Computed values

Sc₆Au₅Cd in Cmmm, (021) slab; r2SCAN; surface energy 1.32 J/m2
BaSrDyBiO₆ in F-43m; HSE06 (remark: 4f levels left out); theoretical min. direct gap 3.85 eV; theoretical E_gap with SO coupling 3.87 eV